First-principles data

At the r²SCAN+rVV10 shifted to the HSE06 gap level, (NH4)2CuCl4·2H2O (#136) shows a refractive index at long wavelengths of 1.68, an electronic permittivity of 2.81, a refractive index at 589 nm of 1.71, a birefringence at long wavelengths of 0.014, a birefringence at 589 nm of 0.013 and a Abbe number of 26. In experiments on it, the refractive index is 1.671 (at 589 nm, in the basal plane).
According to r²SCAN+rVV10 shifted to the HSE06 gap, MoWSe2S2 (#164) has a refractive index at long wavelengths of 3.48, an electronic permittivity of 12.1, a refractive index at 589 nm of 4.48, a birefringence at long wavelengths of 0.739, a birefringence at 589 nm of 1.755 and an onset of direct absorption at 1 per μm of 1.97 eV.
According to r²SCAN+U shifted to the HSE06 gap, TlZnCrF6 (P312) has a refractive index at long wavelengths of 1.57, an electronic permittivity of 2.46, a refractive index at 589 nm of 1.59, a birefringence at long wavelengths of 0.007, a birefringence at 589 nm of 0.007 and a Abbe number of 48.
At the r²SCAN shifted to the HSE06 gap level, IrAgF6 (#119) shows a refractive index at long wavelengths of 1.75, an electronic permittivity of 3.06, a refractive index at 589 nm of 1.84, a birefringence at long wavelengths of 0.056, a birefringence at 589 nm of 0.041 and an onset of direct absorption at 1 per μm of 2.47 eV.
According to r²SCAN shifted to the HSE06 gap, TiZnF6 (#148) has a refractive index at long wavelengths of 1.56, an electronic permittivity of 2.45, a refractive index at 589 nm of 1.58, a birefringence at long wavelengths of 0.006, a birefringence at 589 nm of 0.006 and a Abbe number of 48.
At the r²SCAN shifted to the HSE06 gap + spin-orbit coupling level, PbRbIF2 (#63) shows a refractive index at long wavelengths of 1.92, an electronic permittivity of 3.68, a refractive index at 589 nm of 1.99, a birefringence at long wavelengths of 0.048, a birefringence at 589 nm of 0.057 and a Abbe number of 16.
According to r²SCAN shifted to the HSE06 gap, HfKS2F (#11) has a refractive index at long wavelengths of 2.13, an electronic permittivity of 4.55, a refractive index at 589 nm of 2.26, a birefringence at long wavelengths of 0.413, a birefringence at 589 nm of 0.565 and an onset of direct absorption at 1 per μm of 3.10 eV.
According to r²SCAN+rVV10 shifted to the HSE06 gap, Bi2AlNa3 (#72) has a refractive index at long wavelengths of 3.44, an electronic permittivity of 11.9, a refractive index at 589 nm of 3.91, a birefringence at long wavelengths of 0.320, a birefringence at 589 nm of 1.076 and an onset of direct absorption at 1 per μm of 0.93 eV.
According to r²SCAN shifted to the HSE06 gap + spin-orbit coupling, Cs3Ca2PaTe6 (C2/m) has a refractive index at long wavelengths of 2.33, an electronic permittivity of 5.44, a refractive index at 589 nm of 2.63, a birefringence at long wavelengths of 0.064, a birefringence at 589 nm of 0.151 and an onset of direct absorption at 1 per μm of 2.21 eV.
At the r²SCAN+rVV10 shifted to the HSE06 gap level, VOF3 (#14) shows a refractive index at long wavelengths of 1.76, an electronic permittivity of 3.09, a refractive index at 589 nm of 1.79, a birefringence at long wavelengths of 0.202, a birefringence at 589 nm of 0.216 and a Abbe number of 33.
At the r²SCAN+rVV10 shifted to the HSE06 gap level, LiAsO2 (#14) shows a refractive index at long wavelengths of 1.83, an electronic permittivity of 3.36, a refractive index at 589 nm of 1.87, a birefringence at long wavelengths of 0.088, a birefringence at 589 nm of 0.098 and a Abbe number of 31.
According to r²SCAN shifted to the HSE06 gap, TiLi2Rb3F9 (#164) has a refractive index at long wavelengths of 1.49, an electronic permittivity of 2.21, a refractive index at 589 nm of 1.50, a birefringence at long wavelengths of 0.005, a birefringence at 589 nm of 0.006 and a Abbe number of 68.
At the r²SCAN+U shifted to the HSE06 gap level, W3Bi17O34 (#1) shows a refractive index at long wavelengths of 2.43, an electronic permittivity of 5.89, a refractive index at 589 nm of 2.56, a birefringence at long wavelengths of 0.050, a birefringence at 589 nm of 0.092 and an onset of direct absorption at 1 per μm of 1.80 eV.
According to r²SCAN+rVV10 shifted to the HSE06 gap, AgGdBaTe2Se (#63) has a refractive index at long wavelengths of 2.77, an electronic permittivity of 7.70, a refractive index at 589 nm of 3.10, a birefringence at long wavelengths of 0.068, a birefringence at 589 nm of 0.072 and an onset of direct absorption at 1 per μm of 1.86 eV.
According to r²SCAN shifted to the HSE06 gap, Ga4La2O9 (#55) has a refractive index at long wavelengths of 1.91, an electronic permittivity of 3.64, a refractive index at 589 nm of 1.94, a birefringence at long wavelengths of 0.041, a birefringence at 589 nm of 0.044 and a Abbe number of 38.
At the r²SCAN+rVV10 shifted to the HSE06 gap level, TlPbScCl6 (P-31c) shows a refractive index at long wavelengths of 1.89, an electronic permittivity of 3.58, a refractive index at 589 nm of 1.95, a birefringence at long wavelengths of 0.063, a birefringence at 589 nm of 0.073 and a Abbe number of 23.
At the r²SCAN shifted to the HSE06 gap level, Ba2Nb2O7 (C2/m) shows a refractive index at long wavelengths of 1.79, an electronic permittivity of 3.21, a refractive index at 589 nm of 1.82, a birefringence at long wavelengths of 0.069, a birefringence at 589 nm of 0.073 and a Abbe number of 37.
At the r²SCAN+rVV10 shifted to the HSE06 gap level, VF5 (#4) shows a refractive index at long wavelengths of 1.75, an electronic permittivity of 3.06, a refractive index at 589 nm of 1.79, a birefringence at long wavelengths of 0.090, a birefringence at 589 nm of 0.100 and a Abbe number of 25.
According to r²SCAN shifted to the HSE06 gap, SnCdCu2SeS3 (#8) has a refractive index at long wavelengths of 2.92, an electronic permittivity of 8.51, a refractive index at 589 nm of 3.14, a birefringence at long wavelengths of 0.196, a birefringence at 589 nm of 0.211 and an onset of direct absorption at 1 per μm of 0.99 eV.
According to r²SCAN shifted to the HSE06 gap, ThCuKS3 (#63) has a refractive index at long wavelengths of 2.29, an electronic permittivity of 5.23, a refractive index at 589 nm of 2.41, a birefringence at long wavelengths of 0.220, a birefringence at 589 nm of 0.276 and a Abbe number of 13.
At the r²SCAN shifted to the HSE06 gap level, TlPbGaF6 (P312) shows a refractive index at long wavelengths of 1.62, an electronic permittivity of 2.63, a refractive index at 589 nm of 1.65, a birefringence at long wavelengths of 0.030, a birefringence at 589 nm of 0.030 and a Abbe number of 36.
According to r²SCAN+U shifted to the HSE06 gap, CaFe2O7B2 (#155) has a refractive index at long wavelengths of 1.69, an electronic permittivity of 2.87, a refractive index at 589 nm of 1.73, a birefringence at long wavelengths of 0.092, a birefringence at 589 nm of 0.113 and a Abbe number of 26.
At the r²SCAN shifted to the HSE06 gap level, La2N2S (C2/c) shows a refractive index at long wavelengths of 2.82, an electronic permittivity of 7.94, a refractive index at 589 nm of 3.13, a birefringence at long wavelengths of 0.145, a birefringence at 589 nm of 0.226 and an onset of direct absorption at 1 per μm of 1.45 eV.
At the r²SCAN shifted to the HSE06 gap level, BaYbCN2Cl2 (#8) shows a refractive index at long wavelengths of 1.85, an electronic permittivity of 3.43, a refractive index at 589 nm of 1.92, a birefringence at long wavelengths of 0.210, a birefringence at 589 nm of 0.224 and a Abbe number of 12.